DFT results

Calculations on an In atom (bonded to 5 O and 1 H; to 5 O without the defect; 2.02 Å from the defect) at interstitial H (charge -1; as H on metal; nearest metals In at 1.9 Å, In at 2.0 Å, In at 2.7 Å, In at 2.9 Å and In at 3.5 Å) in amorphous 4:1:1 indium-gallium-zinc oxide with r2SCAN (remark: not checked against measurements; a learned potential made the glass; usually not the lowest form at this charge; without the cell's charged background, about 0.2 eV higher per unit of positive charge; with the core hole its sign may differ) yield an initial-state In 1s core-level shift (CLS) from the mean In binding energy in the defect-free film of 0.07 eV and an initial-state contribution to the In 1s binding energy shift, referenced to the same atom with no defect present of 0.17 eV.

Calculations on an In atom (bonded to 6 O; 4.00 Å from the defect) at an O vacancy holding one H (charge +1; as H on metal; the missing O was bonded to 2 In and 2 Zn; nearest metals Zn at 1.9 Å, In at 2.1 Å, In at 2.2 Å, Zn at 2.7 Å and Zn at 3.4 Å) in amorphous In-Zn oxide (In:Zn = 1:2) with r2SCAN (remark: not checked against measurements; a learned potential made the glass; includes a lasting rearrangement of the glass; without the cell's charged background, about 0.2 eV higher per unit of positive charge; with the core hole its sign may differ) yield an initial-state In 1s core-level shift (CLS) from the mean In binding energy in the defect-free film of -0.38 eV and an initial-state contribution to the In 1s binding energy shift, referenced to the same atom with no defect present of -0.03 eV.

With r2SCAN, we obtain for an In atom (with a share of the trapped electrons; neighbours O at 2.06, 2.14 and 2.16 Å; nearest metal Zn at 2.99 Å; 1.23 Å from the defect) at an O vacancy (charge 0; the missing O was bonded to 3 In and 1 Zn; nearest metals In at 1.2 Å, In at 2.2 Å, In at 2.4 Å, Zn at 2.6 Å and In at 3.6 Å) in amorphous In-Zn-O with In:Zn = 2:1 (remark: not checked against measurements; a learned potential made the glass; it may ionize in a larger cell; with the core hole its sign may differ) an initial-state In 1s core-level shift (CLS) from the mean In binding energy in the defect-free film of 0.28 eV and an initial-state contribution to the In 1s binding energy shift, referenced to the same atom with no defect present of 0.84 eV.

Calculations on an In atom (bonded to 5 O; 3.57 Å from the defect) at an O vacancy holding one H (charge +1; as H on metal; the missing O was bonded to 1 In and 2 Ga; nearest metals Ga at 1.9 Å, In at 2.3 Å, Ga at 2.8 Å, In at 3.5 Å and In at 3.6 Å) in amorphous In-Ga oxide (In:Ga = 1:1) with r2SCAN (remark: not checked against measurements; a learned potential made the glass; without the cell's charged background, about 0.2 eV higher per unit of positive charge; with the core hole its sign may differ) yield an initial-state In 1s core-level shift (CLS) from the mean In binding energy in the defect-free film of -0.09 eV and an initial-state contribution to the In 1s binding energy shift, referenced to the same atom with no defect present of -0.07 eV.

With r2SCAN, we obtain for an In atom (bonded to 5 O; to 6 O without the defect; 2.14 Å from the defect) at an O vacancy (charge 0; the missing O was bonded to 4 In; nearest metals In at 1.7 Å, In at 2.1 Å, In at 2.1 Å, In at 2.3 Å and Ga at 3.3 Å) in amorphous 3:2:1 indium-gallium-zinc oxide (remark: not checked against measurements; a learned potential made the glass; with the core hole its sign may differ) an initial-state In 1s core-level shift (CLS) from the mean In binding energy in the defect-free film of 0.26 eV and an initial-state contribution to the In 1s binding energy shift, referenced to the same atom with no defect present of 0.65 eV.

Calculations on an In atom (bonded to 5 O; 3.08 Å from the defect) at interstitial H (charge -1; as a hydroxyl; nearest metals Zn at 2.5 Å, Zn at 2.5 Å, In at 2.6 Å, In at 2.9 Å and In at 3.1 Å) in amorphous In-Zn-O with In:Zn = 1:1 with r2SCAN (remark: not checked against measurements; a learned potential made the glass; it may ionize in a larger cell; metals trap two of the electrons, and in HSE06 such forms are almost never as stable as charge +1; includes a lasting rearrangement of the glass; without the cell's charged background, about 0.2 eV higher per unit of positive charge; with the core hole its sign may differ) yield an initial-state In 1s core-level shift (CLS) from the mean In binding energy in the defect-free film of 0.25 eV and an initial-state contribution to the In 1s binding energy shift, referenced to the same atom with no defect present of -0.05 eV.

With r2SCAN, we obtain for an In atom (bonded to 6 O; 2.43 Å from the defect) at an O vacancy holding two H (charge +2; as one H on metal and a hydroxyl; the missing O was bonded to 3 In; nearest metals In at 2.0 Å, In at 2.3 Å, In at 2.7 Å, Zn at 2.8 Å and In at 3.5 Å) in amorphous In-Zn-O with In:Zn = 5:1 (remark: not checked against measurements; a learned potential made the glass; without the cell's charged background, about 0.2 eV higher per unit of positive charge; with the core hole its sign may differ) an initial-state In 1s core-level shift (CLS) from the mean In binding energy in the defect-free film of -0.19 eV and an initial-state contribution to the In 1s binding energy shift, referenced to the same atom with no defect present of 0.06 eV.

With r2SCAN, we obtain for an In atom (bonded to 6 O; 2.76 Å from the defect) at interstitial H (charge +1; as a hydroxyl; nearest metals Zn at 2.3 Å, Zn at 2.5 Å, In at 2.8 Å, In at 2.8 Å and In at 3.0 Å) in amorphous In-Zn-O with In:Zn = 1:3 (remark: not checked against measurements; a learned potential made the glass; includes a lasting rearrangement of the glass; without the cell's charged background, about 0.2 eV higher per unit of positive charge; with the core hole its sign may differ) an initial-state In 1s core-level shift (CLS) from the mean In binding energy in the defect-free film of -0.53 eV and an initial-state contribution to the In 1s binding energy shift, referenced to the same atom with no defect present of 0.06 eV.

With r2SCAN, we obtain for an In atom (bonded to 5 O; 3.88 Å from the defect) at an O vacancy (charge 0; the missing O was bonded to 2 Ga and 1 Zn; nearest metals Zn at 1.6 Å, Ga at 1.7 Å, Ga at 2.3 Å, Ga at 2.8 Å and Zn at 3.7 Å) in amorphous 1:2:1 indium-gallium-zinc oxide (remark: not checked against measurements; a learned potential made the glass; with the core hole its sign may differ) an initial-state In 1s core-level shift (CLS) from the mean In binding energy in the defect-free film of -0.01 eV and an initial-state contribution to the In 1s binding energy shift, referenced to the same atom with no defect present of -0.12 eV.

With r2SCAN, we obtain for an In atom (with a share of the trapped electrons; neighbours O at 2.11, 2.15, 2.24 and 2.38 Å; nearest metal In at 3.15 Å; 2.01 Å from the defect) at an O vacancy (charge 0; the missing O was bonded to 4 In; nearest metals In at 2.0 Å, In at 2.1 Å, In at 2.3 Å, In at 2.8 Å and In at 3.4 Å) in amorphous In2O3 (remark: not checked against measurements; a learned potential made the glass; the structure isn't a minimum in HSE06; it may ionize in a larger cell; with the core hole its sign may differ) an initial-state In 1s core-level shift (CLS) from the mean In binding energy in the defect-free film of 0.68 eV and an initial-state contribution to the In 1s binding energy shift, referenced to the same atom with no defect present of 0.89 eV.

Calculations on an In atom (bonded to 5 O; 3.04 Å from the defect) at interstitial H (charge +1; as a hydroxyl; nearest metals Zn at 2.6 Å, In at 2.7 Å, In at 3.0 Å, In at 3.0 Å and In at 3.0 Å) in amorphous 2:1:1 indium-gallium-zinc oxide with r2SCAN (remark: not checked against measurements; a learned potential made the glass; includes a lasting rearrangement of the glass; without the cell's charged background, about 0.2 eV higher per unit of positive charge; with the core hole its sign may differ) yield an initial-state In 1s core-level shift (CLS) from the mean In binding energy in the defect-free film of -0.22 eV and an initial-state contribution to the In 1s binding energy shift, referenced to the same atom with no defect present of -0.11 eV.

Calculations on an In atom (neighbours O at 2.09, 2.12, 2.14 and 2.21 Å; H at 1.75 Å; nearest metal Ga at 3.11 Å; 1.75 Å from the defect) at an O vacancy with one H 2.2 Å away (charge -1; as H on metal; the missing O was bonded to 4 In; the metals nearest to the vacant site are In at 1.8 Å, In at 2.0 Å, In at 2.4 Å, In at 2.6 Å and In at 3.7 Å) in amorphous In-Ga-Zn oxide (In:Ga:Zn = 3:1:1) with r2SCAN (remark: not checked against measurements; a learned potential made the glass; it may ionize in a larger cell; metals trap two of the electrons, and in HSE06 such forms are almost never as stable as charge +1; without the cell's charged background, about 0.2 eV higher per unit of positive charge; with the core hole its sign may differ) yield an initial-state In 1s core-level shift (CLS) from the mean In binding energy in the defect-free film of 0.06 eV and an initial-state contribution to the In 1s binding energy shift, referenced to the same atom with no defect present of -0.27 eV.

Calculations on an In atom (bonded to 5 O and 1 H; to 6 O without the defect; 1.91 Å from the defect) at an O vacancy holding one H (charge -1; as H on metal; the missing O was bonded to 2 In and 2 Zn; nearest metals Zn at 1.9 Å, In at 2.1 Å, Zn at 2.7 Å, In at 3.0 Å and Ga at 3.2 Å) in amorphous 1:1:2 indium-gallium-zinc oxide with r2SCAN (remark: not checked against measurements; a learned potential made the glass; metals trap two of the electrons, and in HSE06 such forms are almost never as stable as charge +1; without the cell's charged background, about 0.2 eV higher per unit of positive charge; with the core hole its sign may differ) yield an initial-state In 1s core-level shift (CLS) from the mean In binding energy in the defect-free film of 0.46 eV and an initial-state contribution to the In 1s binding energy shift, referenced to the same atom with no defect present of 0.30 eV.

Calculations on an In atom (bonded to 6 O; 3.05 Å from the defect) at interstitial H (charge +1; as a hydroxyl; nearest metals Ga at 2.4 Å, In at 2.6 Å, Ga at 2.8 Å, Ga at 2.9 Å and In at 3.0 Å) in amorphous In-Ga oxide (In:Ga = 2:1) with r2SCAN (remark: not checked against measurements; a learned potential made the glass; without the cell's charged background, about 0.2 eV higher per unit of positive charge; with the core hole its sign may differ) yield an initial-state In 1s core-level shift (CLS) from the mean In binding energy in the defect-free film of 0.02 eV and an initial-state contribution to the In 1s binding energy shift, referenced to the same atom with no defect present of 0.14 eV.

With r2SCAN, we obtain for an In atom (bonded to 6 O; to 5 O without the defect; 3.58 Å from the defect) at interstitial H (charge +1; as a hydroxyl; nearest metals Ga at 2.5 Å, In at 2.6 Å, In at 2.6 Å, In at 2.8 Å and Zn at 3.2 Å) in amorphous 2:3:1 indium-gallium-zinc oxide (remark: not checked against measurements; a learned potential made the glass; includes a lasting rearrangement of the glass; without the cell's charged background, about 0.2 eV higher per unit of positive charge; with the core hole its sign may differ) an initial-state In 1s core-level shift (CLS) from the mean In binding energy in the defect-free film of 0.00 eV and an initial-state contribution to the In 1s binding energy shift, referenced to the same atom with no defect present of -0.07 eV.

With r2SCAN, we obtain for an In atom (bonded to 5 O; 3.79 Å from the defect) at an O vacancy with one H 3.1 Å away (charge -1; as H on metal; the missing O was bonded to 4 In; the metals nearest to the vacant site are In at 1.7 Å, In at 1.9 Å, In at 2.2 Å, In at 3.1 Å and In at 3.7 Å) in amorphous 10:1:1 indium-gallium-zinc oxide (remark: not checked against measurements; a learned potential made the glass; it may ionize in a larger cell; metals trap two of the electrons, and in HSE06 such forms are almost never as stable as charge +1; without the cell's charged background, about 0.2 eV higher per unit of positive charge; with the core hole its sign may differ) an initial-state In 1s core-level shift (CLS) from the mean In binding energy in the defect-free film of 0.39 eV and an initial-state contribution to the In 1s binding energy shift, referenced to the same atom with no defect present of -0.19 eV.

Calculations on an In atom (bonded to 5 O; to 6 O without the defect; 2.49 Å from the defect) at an O vacancy with one H 2.5 Å away (charge -1; as H on metal; the missing O was bonded to 2 In and 2 Zn; the metals nearest to the vacant site are In at 1.6 Å, In at 1.9 Å, In at 2.5 Å, Zn at 2.5 Å and Zn at 2.8 Å) in amorphous 5:1:6 indium-gallium-zinc oxide with r2SCAN (remark: not checked against measurements; a learned potential made the glass; it may ionize in a larger cell; metals trap two of the electrons, and in HSE06 such forms are almost never as stable as charge +1; includes a lasting rearrangement of the glass; without the cell's charged background, about 0.2 eV higher per unit of positive charge; with the core hole its sign may differ) yield an initial-state In 1s core-level shift (CLS) from the mean In binding energy in the defect-free film of -0.03 eV and an initial-state contribution to the In 1s binding energy shift, referenced to the same atom with no defect present of 0.20 eV.

With r2SCAN, we obtain for an In atom (bonded to 6 O; 3.25 Å from the defect) at an O vacancy (charge +2; the missing O was bonded to 2 In and 2 Zn; nearest metals In at 2.1 Å, Zn at 2.4 Å, In at 2.6 Å, Zn at 2.8 Å and Zn at 2.8 Å) in amorphous 5:1:3 indium-gallium-zinc oxide (remark: not checked against measurements; a learned potential made the glass; includes a lasting rearrangement of the glass; without the cell's charged background, about 0.2 eV higher per unit of positive charge; with the core hole its sign may differ) an initial-state In 1s core-level shift (CLS) from the mean In binding energy in the defect-free film of -0.01 eV and an initial-state contribution to the In 1s binding energy shift, referenced to the same atom with no defect present of -0.17 eV.

With r2SCAN, we obtain for an In atom (bonded to 6 O; 3.62 Å from the defect) at an O vacancy holding one H (charge -1; as H on metal; the missing O was bonded to 2 Ga and 1 Zn; nearest metals Ga at 1.6 Å, Zn at 1.7 Å, Ga at 1.9 Å, Ga at 2.9 Å and Zn at 3.4 Å) in amorphous In-Ga-Zn oxide (In:Ga:Zn = 1:3:2) (remark: not checked against measurements; a learned potential made the glass; it may ionize in a larger cell; metals trap two of the electrons, and in HSE06 such forms are almost never as stable as charge +1; without the cell's charged background, about 0.2 eV higher per unit of positive charge; with the core hole its sign may differ) an initial-state In 1s core-level shift (CLS) from the mean In binding energy in the defect-free film of -0.02 eV and an initial-state contribution to the In 1s binding energy shift, referenced to the same atom with no defect present of 0.05 eV.

Calculations on an In atom (bonded to 5 O; 3.34 Å from the defect) at interstitial H (charge +1; as a hydroxyl; nearest metals Zn at 2.4 Å, In at 2.5 Å, Zn at 2.7 Å, In at 2.7 Å and Ga at 3.0 Å) in amorphous 2:1:3 indium-gallium-zinc oxide with r2SCAN (remark: not checked against measurements; a learned potential made the glass; includes a lasting rearrangement of the glass; without the cell's charged background, about 0.2 eV higher per unit of positive charge; with the core hole its sign may differ) yield an initial-state In 1s core-level shift (CLS) from the mean In binding energy in the defect-free film of 0.28 eV and an initial-state contribution to the In 1s binding energy shift, referenced to the same atom with no defect present of 0.04 eV.

Calculations on an In atom (bonded to 6 O; 3.74 Å from the defect) at interstitial H (charge +1; as a hydroxyl; nearest metals Ga at 2.4 Å, In at 2.6 Å, In at 2.7 Å, In at 3.4 Å and In at 3.6 Å) in amorphous In-Ga-O with In:Ga = 3:1 with r2SCAN (remark: not checked against measurements; a learned potential made the glass; without the cell's charged background, about 0.2 eV higher per unit of positive charge; with the core hole its sign may differ) yield an initial-state In 1s core-level shift (CLS) from the mean In binding energy in the defect-free film of 0.02 eV and an initial-state contribution to the In 1s binding energy shift, referenced to the same atom with no defect present of 0.03 eV.

Calculations on an In atom (bonded to 6 O; 2.59 Å from the defect) at interstitial H (charge +1; as a hydroxyl; nearest metals Ga at 2.5 Å, In at 2.6 Å, Ga at 2.6 Å, Ga at 2.7 Å and In at 2.8 Å) in amorphous In-Ga oxide (In:Ga = 1:5) with r2SCAN (remark: not checked against measurements; a learned potential made the glass; without the cell's charged background, about 0.2 eV higher per unit of positive charge; with the core hole its sign may differ) yield an initial-state In 1s core-level shift (CLS) from the mean In binding energy in the defect-free film of 0.52 eV and an initial-state contribution to the In 1s binding energy shift, referenced to the same atom with no defect present of 0.48 eV.

Calculations on an In atom (bonded to 6 O; 3.96 Å from the defect) at an O vacancy with one H 4.0 Å away (charge -1; as H on metal; the missing O was bonded to 1 In, 1 Ga and 1 Zn; the metals nearest to the vacant site are Ga at 1.4 Å, In at 1.7 Å, Zn at 2.2 Å, Zn at 3.3 Å and In at 3.5 Å) in amorphous InGaZnO4 with r2SCAN (remark: not checked against measurements; a learned potential made the glass; metals trap two of the electrons, and in HSE06 such forms are almost never as stable as charge +1; without the cell's charged background, about 0.2 eV higher per unit of positive charge; with the core hole its sign may differ) yield an initial-state In 1s core-level shift (CLS) from the mean In binding energy in the defect-free film of -0.11 eV and an initial-state contribution to the In 1s binding energy shift, referenced to the same atom with no defect present of -0.01 eV.